crystal & symmetry & case & theory & E$_{vac}$ − E$_{VBM}$ [eV] \\
\hline
β-NaAlO$_2$ & - & (010) surface, O-terminated, with NaAl beneath, from the bulk band edges & HSE06 hybrid DFT & 7.4 \\
MgZnS2 & Pna21 & (110) surface, ending in MgS over MgS, from the bulk band edges & HSE06 hybrid DFT & 6.7 \\
NaGaCr$_2$O$_8$ & C2/m & (11$\bar{2}$) surface, O-terminated, with O beneath, from the bulk band edges & r2SCAN meta-GGA & 8.2 \\
HfTi$_2$Pd$_4$Sb$_4$ & I$\bar{4}$2m & (101) surface, terminated by a half layer of Sb, with Pd beneath, from the bulk band edges & r2SCAN meta-GGA & 4.7 \\
Ba3GeO5 & I4/mcm & (112) surface, ending in half a plane of Ba over O, from the bulk band edges & HSE06 hybrid DFT & 3.2 \\
Ca$_4$BiNTe & Cmcm & (101) surface, Ca$_4$BiNTe-terminated, with Ca$_4$BiNTe beneath, from the bulk band edges & r2SCAN+rVV10 & 3.6 \\
Fe$_2$(SeO$_3$)$_3$ & P6$_3$/m & (11$\bar{2}$2) surface, terminated by O (out of SeO), with 2 O (out of 3 O), SeO, 2 Fe (out of Fe$_2$SeO), SeO (out of Fe$_2$SeO), O (out of 3 O), Se (out of SeO) and O beneath, from the bulk band edges & r2SCAN+U & 7.0 \\
Zr3SnO8 & I-42m & (112) surface, ending in O over O and 2 O, from the bulk band edges & HSE06 hybrid DFT & 8.2 \\